Ta2Si [I4/mcm], 0.2 at.% excess Si by RPBE + transition-state theory with r2SCAN vibrations (remark: the same calculation in r2SCAN missed its lab check on diffusion in compounds; a lower path may exist) -> activation energy for net-transport (non-tracer) diffusion of Ta in the basal plane at 300 °C 4.51 eV, log10 of the mass-transport (not tracer) diffusion coefficient of Ta in cm²/s at 100 °C in the basal plane -63.4, log10 of the mass-transport (not tracer) diffusion coefficient of Ta in cm²/s at 300 °C in the basal plane -42.1, log10 of the mass-transport (not tracer) diffusion coefficient of Ta in cm²/s at 400 °C in the basal plane -36.2
tantalum trialuminide [I4/mmm, no. 139], 0.2 at.% excess Al, D022 structure by RPBE + transition-state theory with r2SCAN vibrations (remark: the same calculation in r2SCAN missed its lab check on diffusion in compounds; a lower path may exist) -> E_a(Ta, ∥ c, 300 °C) for net transport, non-tracer 4.97 eV, log10 of the mass-transport (non-tracer) diffusion coefficient of Ta along the c axis in cm²/s at 100 °C -67.2, log10 of the mass-transport (non-tracer) diffusion coefficient of Ta along the c axis in cm²/s at 300 °C -43.8, log10 of the mass-transport (non-tracer) diffusion coefficient of Ta along the c axis in cm²/s at 400 °C -37.3